When an antipolar o-ZrO2 (211) film (Pbca, freestanding, 4 cation layers thick) (hkl relative to a 10.1 Å × 5.3 Å × 5.1 Å cell, unpassivated) is calculated with r2SCAN+rVV10 (remark: this method missed its lab check), the interlayer relaxation between cation layers 1 and 2 relative to the bulk (numbered from the surface, averaged over both faces) is 0.4 % and the interlayer relaxation between cation layers 2 and 3 relative to the bulk (numbered from the surface, averaged over both faces) is 0.3 %.